Calculated properties

MS1 predicts that Pt2SnSTe2Se3 (Cm) (remark: doubtful: it includes the strain energy of another functional's geometry) has a mixing enthalpy with respect to Cm SnPt2SSe5 and Cm SnPt2STe5 of -0.213 meV atom⁻¹.
optB88-vdW predicts that SnPt2STe3Se2 (Cm) (remark: doubtful: it includes the strain energy of another functional's geometry) has a mixing enthalpy with respect to Cm SnPt2SSe5 and Cm SnPt2STe5 of 22.02 meV atom⁻¹.